compound	symmetry	system	theory	remark	result
SiTi	Pnma, orthorhombic	random distribution of Si on the Ti sublattice, 6% of Ti sites, equivalent to 3.1 per 100 total lattice sites	LDA on PBEsol geometries	-	density of states at the Fermi level 0.41 states/(eV atom)
Al3Sc	Pm-3m, cubic	freestanding 1.02-nm-thick (100)-oriented thin film, 5-atomic-layer slab, Al termination on both surfaces, ordered H overlayer adsorbed on the upper one at a coverage of 6 atoms/nm²	r2SCAN	-	density of states at the Fermi level (per atom of the conductor) 0.447 states/(eV atom)
Al3V	I4/mmm	randomly placed V vacancies, D022 structure, 6.2 per 100 lattice sites, or 25% of the V sites	LDA on PBEsol geometries	-	density of states at the Fermi level 0.35 states/(eV atom)
W	Im-3m, cubic	freestanding 0.67-nm-thick (110)-oriented thin film, 3-atomic-layer slab, ordered F adsorption on the top side at a coverage of 7 × 10¹⁴ atoms/cm²	RPBE on rescaled r2SCAN geometries	-	density of states at the Fermi level (per atom of the conductor) 0.794 states/(eV atom)
Ir	Fm-3m	free-standing 1.69 nm diameter [110] nanowire, 43 atoms per repeat	RPBE on rescaled r2SCAN geometries	-	density of states at the Fermi level 1.33 states/(eV atom)
AlIr	Pm-3m, cubic	random distribution of F on the Ir sublattice, 6% of Ir sites, equivalent to 2.8 per 100 total lattice sites	PBEsol	many defects may have changed form on relaxing	density of states at the Fermi level 0.15 states/(eV atom)
MoP	P-6m2	free-standing 1.12 nm thick (10-10) film, 8 atomic layers, unlike faces with the top one P-terminated, with 9.7 F atoms/nm² adsorbed in an ordered layer on the top face	PBEsol + non-self-consistent spin-orbit coupling on rescaled r2SCAN geometries	-	density of states at the Fermi level (per atom of the conductor) 0.536 states/(eV atom)
Pt	Fm-3m	free-standing 2.94 nm thick (100) film, 15 atomic layers	RPBE on rescaled PBEsol geometries	-	density of states at the Fermi level 2.28 states/(eV atom)
MoSi2	I4/mmm	free-standing 1.26 nm diameter [110] nanowire, 42 atoms per repeat, as Mo14Si28	PBEsol on rescaled r2SCAN geometries	functionals differ widely on its moments; its moments gain little, and may vanish with more k-points	density of states at the Fermi level 0.716 states/(eV atom)
Mo	Im-3m, cubic	freestanding 0.73-nm-thick (111)-oriented thin film, 8 monolayers	RPBE on rescaled r2SCAN geometries	-	density of states at the Fermi level 0.981 states/(eV atom)
CoSi	P213	free-standing 0.75 nm diameter [111] nanowire, 32 atoms per repeat, as Co16Si16	r2SCAN	partly reconstructed from the ideal cut; a lower magnetic state may have been missed; magnetic here, unlike the bulk, perhaps spuriously	density of states at the Fermi level (broadened, with the Fermi level inside its gap) 0.103 states/(eV atom)
Au	Fm-3m, cubic	freestanding 1.43-nm-thick (111)-oriented thin film, 6 monolayers	PBEsol on rescaled r2SCAN geometries	-	density of states at the Fermi level 0.304 states/(eV atom)
Al3Ti	I4/mmm, tetragonal	freestanding 0.79-nm-thick (101)-oriented thin film, D022 structure, 9 atomic layers, both faces Al-terminated and cut 0.87 Å above the next Al layer	RPBE on rescaled r2SCAN geometries	-	density of states at the Fermi level 0.416 states/(eV atom)
NbP	I4_1md, tetragonal	free-standing [110] NW (diameter 0.42 nm), wire stoichiometry Nb2P2, 4 atoms in the 1D unit cell	PBEsol on rescaled r2SCAN geometries	the relaxation wasn't fully converged	density of states at the Fermi level 0.710 states/(eV atom)
Rh	Fm-3m, cubic	freestanding 0.76-nm-thick (100)-oriented thin film, 4-atomic-layer slab, ordered Cl adsorption on the top side at a coverage of 6.9 × 10¹⁴ atoms/cm²	PBEsol on rescaled r2SCAN geometries	-	density of states at the Fermi level (per atom of the conductor) 1.64 states/(eV atom)
AlMo3	Pm-3n, cubic	freestanding 0.93-nm-thick (100)-oriented thin film, 7 atomic planes, Al/Mo termination top and bottom	PBEsol + non-self-consistent spin-orbit coupling on rescaled r2SCAN geometries	-	density of states at the Fermi level 0.749 states/(eV atom)